The (100) surface of FeNiB2 (Pmn21) (6.1 Å film) was studied in PET-OMat-S (machine-learned potential), where its specific surface energy equals 2.80 J/m^2.